compound & space group & theory & result \\
\hline
I$_{3}$RhTe$_{6}$ & R$\bar{3}$c, no. 167 & r2SCAN+rVV10 & bulk elastic modulus 20 GPa \\
BaFS$_{2}$Sb & P4/nmm, no. 129 & r2SCAN & energy separation between the two highest valence bands 0.00 eV \\